DFT results

MACE-MPA-0 (machine-learned potential) gives SrPbHf2O6 [Pmm2] (+3% biaxial strain in the (001) plane, other dimensions held) a strain energy per atom of 27.31 meV per atom and a mean in-plane stress (negative in compression) of 9.369 GPa.
r2SCAN predicts that ordered Zr0.75Hf0.25O2 [Pmm2] (uniaxial [001] strain of +1%) (remark: doubtful) has a harmonic mean of the directional hole effective masses of 1.291 m0.
PBE+U gives CuNi2O4 [Fd-3m] a maximum atom-resolved spin moment of 1.470 μB.
r2SCAN+D3(BJ)-ATM predicts that SrCaZrTiO6 [P-42c] (uniaxial [001] strain of +1%) (remark: doubtful) has a CBM effective mass of 1.29 m0.
PET-OMat-S (machine-learned potential) predicts that CsRbSnI6 [F-43m] has an arithmetic mean of the Voigt and Reuss shear moduli of 3.95 GPa, a VRH Young's modulus of 10.41 GPa, a C11 of 12.82 GPa, a C12 of 7.97 GPa, a C44 of 5.47 GPa and a ν (Hill average) of 0.319.
PET-OMat-S (machine-learned potential) predicts that FeNiTi2O6 [R3] has a V/N of 10.6 Å3/atom.
PBE0@PBE gives Al3P2As [P3m1] (uniaxial [1-100] strain of -1.5%) a calculated minimum vertical band gap of 3.225 eV.
PW91 predicts that TiMo2 [Fmmm] has an electronic DOS in a window of about ±0.2 eV centered on the Fermi energy of 1.065 states/eV per atom and a mean Fermi velocity ⟨v_F⟩ of 4.506 10⁵ m/s.
PET-OMat-S (machine-learned potential) predicts that NbRuCo [Imma] (+2% biaxial strain parallel to (100)) has a strain energy per atom of 11.48 meV per atom and a mean in-plane stress (negative in compression) of 6.113 GPa.
HSEsol gives ScY3O6 [P-3m1] a calculated minimum vertical band gap of 4.730 eV.
PET-OMAD-S (machine-learned potential) gives ordered Sc0.5Al0.5N [P3m1] (uniaxial [11-20] strain of -3.6%) a strain energy per atom of 9.446 meV per atom and a σ (uniaxial, tension positive) of -6.908 GPa.
PBEsol predicts that Sr3ZrTiRuO9 [P3m1] (-2.4% strain along [0001], no Poisson relaxation) (remark: doubtful: the average over energy may be far from the value at the Fermi level itself, and can even change the other way) has an electronic DOS in a window of about ±0.4 eV centered on the Fermi energy of 0.207 states/eV per atom and a DOS spin polarization near E_F of -51.30 %.